Computed values

formula  case  method  remark  result
amorphous ZrSiO4  one Kr atom  transition-state theory on PBE0-D3(BJ) on r2SCAN+rVV10 geometries  not checked against measurements; a learned potential made the glass; uncertain by an order of magnitude or more; a real film may be far more permeable; in some cells what the saddle joins is unconfirmed  log10 of the permeability in mol/(m s Pa) (dilute gas, 25 °C, median over 5 cells) -68.4; log10 of the permeability in mol/(m s Pa) (dilute gas, 200 °C, median over 5 cells) -48.5; log10 of the permeability in mol/(m s Pa) (dilute gas, 400 °C, median over 5 cells) -38.4; log10 of the permeability in mol/(m s Pa) (dilute gas, 900 °C, median over 5 cells) -28.2
amorphous WO3  one H2 molecule, at one cell's bottleneck, centred 3.17 Å from the nearest atom of the undisturbed glass, closest contact H to O 3.09 Å  transition-state theory on r2SCAN+rVV10  not checked against measurements; a learned potential made the glass; its cells are open ones, with large voids; may be far too high, as there is hardly a barrier; a lower path may be missing; the top is approximate, as no saddle converged; uncertain by an order of magnitude or more; a real film may be far more permeable  log10 of the permeability in mol/(m s Pa) (that cell's, dilute gas, 25 °C) -11.2; log10 of the permeability in mol/(m s Pa) (that cell's, dilute gas, 200 °C) -11.2; log10 of the permeability in mol/(m s Pa) (that cell's, dilute gas, 400 °C) -11.1